Computed values

With PBEsol + Landauer transport, we obtain for Σ3 (111)[1-10] symmetric tilt grain boundary of CsCl-structured RuAl with H in interstitial sites (1.62 solute atoms per nm²) (remark: the same calculation in r2SCAN missed its lab check on pure metals' clean boundaries; may not be converged) an added area-specific resistance vs. the undoped boundary of 0.060 fΩ m², a specific resistance of 1.56 fΩ m², an average electron reflection coefficient of 68.3 % and a ballistic Landauer conductance per unit area of 0.4379 ×10¹⁵ S/m².